DFT results

Mg4IrGeB2 in #140 | r2SCAN | total magnetic moment per atom: 0.0 μB/atom